With DFT-PBE, we obtain for the (100) surface of ZrCuSiAs (space group P4/nmm) (9.1 Å film) a work function of 4.55 eV.